Calculated properties

harmonic transition-state theory on rev-vdW-DF2 gives the reaction Mo(CH2CHCH2)Cp(CO)2* → Mo(CH2CHCH2)(CO)2* + (Cp)* on Mo(321) precovered with 6.6 CO per nm² (surface cell area 1.67 nm²) (remark: this method missed its lab check on clean surfaces' barriers; the barrier may be far too high, as the path may not begin at the reactant's lowest pose; the path may rise further; any barrier to entering the layer is left out; only an estimate, as no saddle converged; may be too fast, as any rise to the separated fragments isn't counted) a common logarithm of the reaction probability per surface collision from the gas phase at 300 °C, layer blocking not included of -0.6. harmonic transition-state theory on RPBE//rev-vdW-DF2 predicts that the reaction O2* → 2 O* on Ir(111) precovered with 1.9 hfac per nm² (1.61 nm² cell, hfac: hexafluoroacetylacetonate) (remark: any barrier to entering the layer is left out) has a common logarithm of the reaction probability per surface collision from the gas phase at 300 °C, layer blocking not included of -0.6. harmonic transition-state theory on optB88-vdW//rev-vdW-DF2 gives the reaction SiH3N(CH3)2* → SiH2N(CH3)2* + H* on Si-terminated CoSi2(111) precovered with 1.3 iPr-amd per nm² (1.49 nm² cell, iPr-amd: N,N'-diisopropylacetamidinate) (remark: the same calculation in rev-vdW-DF2 missed its lab check on clean surfaces' barriers; any barrier to entering the layer is left out; may be too fast, as any rise to the separated fragments isn't counted) a common logarithm of the reaction probability per surface collision from the gas phase at 300 °C, layer blocking not included of -8.1. harmonic transition-state theory on RPBE//rev-vdW-DF2 predicts that the reaction WOCl4* → WCl4* + O* on Si-terminated tetragonal WSi2(112) precovered with 3.2 N(CH3)2 per nm² (1.24 nm² cell) (remark: the barrier may be far too high, as the path may not begin at the reactant's lowest pose; the surface itself rearranges; the path may rise further; any barrier to entering the layer is left out; only an estimate, as no saddle converged; may be too fast, as any rise to the separated fragments isn't counted) has a common logarithm of the reaction probability per surface collision from the gas phase at 300 °C, layer blocking not included of -16.3. harmonic transition-state theory on RPBE//rev-vdW-DF2 gives H loss from SiH4* to give SiH3* and H* on the Si-terminated (112) facet of tetragonal-phase MoSi2 already carrying 6.5 Br adatoms per nm² (surface cell area 1.24 nm²) (remark: the layer has a lower arrangement that the search missed; the surface itself rearranges; the layer rearranges into a higher form than its reference, and a lower one may exist) a common logarithm of the reaction probability per surface collision from the gas phase at 300 °C, layer blocking not included of -15.4. harmonic transition-state theory on rev-vdW-DF2 gives the reaction Ru(EtCp)(dmpd)* → Ru(CH3C(CH)CHC(CH2)CH3)(EtCp)* + H* on Ru(0001) precovered with 7.5 CO per nm² (1.59 nm² cell, dmpd: 2,4-dimethylpentadienyl) (remark: this method missed its lab check on clean surfaces' barriers; any barrier to entering the layer is left out; may be too fast, as any rise to the separated fragments isn't counted) a common logarithm of the reaction probability per surface collision from the gas phase at 300 °C, layer blocking not included of 0.0. harmonic transition-state theory on rev-vdW-DF2 predicts that H2* → 2 H* on Al-terminated Al3Ta(110) with 8.6 Cl atoms per nm² preadsorbed (surface cell area 1.4 nm²) (remark: this method missed its lab check on clean surfaces' barriers; the layer has a lower arrangement that the search missed; the surface itself rearranges; may include a further rebuilding of the surface; the saddle is mainly another motion than the bond's breaking) has a common logarithm of the reaction probability per surface collision from the gas phase at 300 °C, layer blocking not included of -7.7. harmonic transition-state theory on RPBE//rev-vdW-DF2 predicts that the reaction Ni(CH2CHCH2)2* → Ni(CH2CHCH2)* + CH2CHCH2* on Si-terminated NiSi2(111) precovered with 7.8 H per nm² (1.15 nm² cell) (remark: may be too fast, as any rise to the separated fragments isn't counted) has a common logarithm of the reaction probability per surface collision from the gas phase at 300 °C, layer blocking not included of -7.7. harmonic transition-state theory on optB88-vdW//rev-vdW-DF2 gives the surface reaction Rh(CH2CHCH2)(CO)2_ads → Rh(CH2CHCH)(CO)2_ads + H_ads on Rh(211) with 7.5 × 10¹⁴ cm⁻² of preadsorbed CO (surface cell area 1.07 nm²) (remark: the same calculation in rev-vdW-DF2 missed its lab check on clean surfaces' barriers; the barrier may be too high, as the path starts above the reactants' lowest state; the layer rearranges into a higher form than its reference, and a lower one may exist; may be too fast, as any rise to the separated fragments isn't counted) a common logarithm of the reaction probability per surface collision from the gas phase at 300 °C, layer blocking not included of 0.0. harmonic transition-state theory on rev-vdW-DF2 gives HI* → H* + I* on mixed Ni/Si-terminated NiSi(111), I-precovered at 6.0 per nm² (surface cell area 1.16 nm²) (remark: this method missed its lab check on clean surfaces' barriers) a common logarithm of the reaction probability per surface collision from the gas phase at 300 °C, layer blocking not included of -6.0. harmonic transition-state theory on r2SCAN+rVV10//rev-vdW-DF2 predicts that the elementary step SiCl4* → SiCl3* + Cl* on C54-phase TiSi2(111) (Si termination) with Cl pre-adsorbed at 10.3 per nm² (surface cell area 1.36 nm²) (remark: the same calculation in rev-vdW-DF2 missed its lab check on clean surfaces' barriers; the layer has a lower arrangement that the search missed; the barrier may be too high, as the path starts above the reactants' lowest state; the surface itself rearranges; counts from the reactant's rearranged layer; the top may be too high, as its layer is in a higher form than the reactant's; may include a further rebuilding of the surface; the barrier may be too low, as DFT didn't follow the whole path; may be too fast, as any rise to the separated fragments isn't counted) has a common logarithm of the reaction probability per surface collision from the gas phase at 300 °C, layer blocking not included of -19.9. harmonic transition-state theory on r2SCAN+rVV10//rev-vdW-DF2 gives the reaction Ru(CO)4* → Ru(CO)3* + CO* on Al-terminated RuAl(100) precovered with 7.4 CO per nm² (surface cell area 1.07 nm²) (remark: the same calculation in rev-vdW-DF2 missed its lab check on clean surfaces' barriers; may be too fast, as any rise to the separated fragments isn't counted) a common logarithm of the reaction probability per surface collision from the gas phase at 300 °C, layer blocking not included of 0.0. harmonic transition-state theory on rev-vdW-DF2 predicts that the reaction CoCp2* → Co(Cp)* + (Cp)* on Co/Si-terminated CoSi(100) precovered with 6.4 Cl per nm² (1.56 nm² cell) (remark: this method missed its lab check on clean surfaces' barriers; any barrier to entering the layer is left out; DFT didn't follow the whole path; may be too fast, as any rise to the separated fragments isn't counted) has a common logarithm of the reaction probability per surface collision from the gas phase at 300 °C, layer blocking not included of -7.6. harmonic transition-state theory on RPBE//rev-vdW-DF2 predicts that SiCl4* → SiCl3* + Cl* on Mo3Si(110), Si-terminated, 3.7 PF3 nm⁻² precoverage (surface cell area 1.35 nm²) (remark: a lower path may have been missed; DFT didn't follow the whole path; may be too fast, as any rise to the separated fragments isn't counted) has a common logarithm of the reaction probability per surface collision from the gas phase at 300 °C, layer blocking not included of -22.2. harmonic transition-state theory on RPBE//rev-vdW-DF2 predicts that Al(C2H5)3* → Al(C2H5)2* + C2H5* on Al/Co-terminated CoAl(110) with 17.6 Co/nm² preadsorbed (surface cell area 0.91 nm²) (remark: the barrier may be far too high, as the path may not begin at the reactant's lowest pose; may include the slab's own magnetism; the barrier may be far too high, as the top wasn't joined to the reactant; the barrier may be too low, as DFT didn't follow the whole path; no saddle, as the path falls straight to the products; may be too fast, as any rise to the separated fragments isn't counted) has a log10 of the fraction of gas-phase collisions with the surface that lead to reaction at 300 °C of -19.3. harmonic transition-state theory on rev-vdW-DF2 gives SiH2I2* → SiH2I* + I* on TaSi2(10-12), Si-terminated, 7.9 CH3 nm⁻² precoverage (surface cell area 1.53 nm²) (remark: this method missed its lab check on clean surfaces' barriers; the layer has a lower arrangement that the search missed; the surface itself rearranges; a lower path, on which other bonds change too, may exist; the barrier may be too low, as DFT didn't follow the whole path) a common logarithm of the reaction probability per surface collision from the gas phase at 300 °C, layer blocking not included of -18.4.